Calculated properties

compound & symmetry & system & method & average nearest-neighbor outward relaxation at the defect site [Å] & maximum host-atom displacement [Å] \\
\hline
monoclinic HfZrTi$_2$O$_8$ & #3 & neutral missing Ti atom (site 2 of 2), 24-atom cell & DFT-PBEsol & 0.331 & 0.660 \\
orthorhombic VWGe$_2$Si$_2$ & #38 & neutral vanadium-on-W antisite defect, 36-atom cell & DFT-r2SCAN & -0.029 & 0.041 \\
AgCu7O4 & P2/m & neutral Cu vacancy (site 2 of 4), 24-atom cell & DFT-PBEsol & -0.135 & 0.161 \\
rhombohedral In$_2$Ga$_2$PAs$_3$ & #160 & neutral Ga-on-In antisite defect (next to 3 As and 1 P), 32-atom cell & DFT-PBE & -0.125 & 0.139 \\
tetragonal Hf$_2$ZrTiO$_8$ & #121 & neutral missing O atom (3-fold site), 24-atom cell & DFT-r2SCAN & -0.029 & 0.228 \\
trigonal GeSi$_4$C$_4$Sn & #156 & neutral Ge-on-Si antisite defect (site 2 of 4), 30-atom cell & DFT-PBE & 0.086 & 0.091 \\
orthorhombic Ta$_3$B$_4$ & #71 & neutral missing B atom (3-fold site), 35-atom cell & DFT-r2SCAN & 0.009 & 0.035 \\
rhombohedral ScAlSb$_2$ & #160 & neutral Al-on-Sb antisite defect (next to 3 Al and 1 Sc), 28-atom cell & DFT-PBE & -0.152 & 0.549 \\
IrCo3GeSi3 & R3 & neutral Si-on-Ir antisite, 32-atom cell & DFT-PBE & -0.061 & 0.322 \\
Ga5As4Sb & Cm & neutral As vacancy (site 4 of 4), 30-atom cell & DFT (LDA) & -0.364 & 0.621 \\
rhombohedral Li$_6$AgZn & #166 & neutral Li-on-Ag antisite defect, 32-atom cell & DFT-PBEsol & 0.083 & 0.083 \\
Ti8Si7Ge & P2/m & neutral Ge-on-Si antisite (site 2 of 5), 32-atom cell & DFT-PBE & 0.035 & 0.085 \\
orthorhombic HfTaNb$_4$N$_6$ & #38 & neutral missing Nb atom (site 2 of 4), 24-atom cell & DFT-PBEsol & 0.074 & 0.094 \\
C11b Hf$_2$Cu & - & neutral Cu-on-Hf antisite defect, under -1% of biaxial strain in the (001) plane, 27-atom cell & DFT-PBEsol & -0.051 & 0.112 \\
cubic LiAg$_2$Ga & #225 & neutral Li-on-Ga antisite defect, 32-atom cell & DFT-PBEsol & 0.009 & 0.011 \\
monoclinic TaNbO$_5$ & #8 & neutral missing Ta atom, 28-atom cell & DFT-PBE & 0.028 & 0.875 \\
orthorhombic zirconium diselenide (ZrSe$_2$) & #29 & neutral missing Se atom (3-fold site), 24-atom cell & DFT-PBEsol & 0.211 & 0.338 \\
monoclinic GeSi$_2$N$_4$ & #9 & neutral missing N atom (site 4 of 4), 28-atom cell & DFT-PBEsol & -0.037 & 0.166 \\
rhombohedral In$_3$AlP$_3$Sb & #160 & neutral missing Sb atom, 32-atom cell & DFT-r2SCAN & -0.258 & 0.524 \\
tetragonal zinc telluride (ZnTe) & #119 & neutral missing Zn atom, under +1.5% of biaxial strain in the (001) plane, 32-atom cell & DFT-PBEsol & -0.183 & 0.185 \\
HfZrN2 & P-3m1 & neutral Zr-on-Hf antisite, 32-atom cell & DFT-PBEsol & 0.021 & 0.021 \\
brucite-type H$_2$NiO$_2$ & - & neutral missing O atom, 45-atom cell & r2SCAN+rVV10 & -1.056 & 1.056 \\
monoclinic ordered NiP$_{0.5}$As$_{0.5}$ & #12 & neutral missing Ni atom (next to 2 As, 2 Ni and 4 P), 32-atom cell & DFT-PBEsol & -0.060 & 0.265 \\
cubic ordered In$_{0.75}$Ga$_{0.25}$Sb & #215 & neutral missing Sb atom, 32-atom cell & DFT-PBE & -0.230 & 0.636 \\